Computed values

Formula & Space group & Theory & Remark & Energy relative to the composition-weighted average of Sn2Ge5Si and Sn2Ge5C in their Pm forms [meV/atom] \\
\hline
Sn4Ge10SiC & #6 & DFT-PBEsol & doubtful: the cell and its end members may not have kept one structure & -59.21 \\